DFT results

- EtOH adsorbed on β-Si3N4(0001) with 6.0 Cl and 6.0 NH per nm², adsorbed without dissociation, 0.67/nm²: r2SCAN+rVV10 (remark: at best metastable, as a reacted form is lower in r2SCAN+rVV10) shortest nonbonded distance from H of the adsorbed species to Cl of the substrate surface 2.68 Å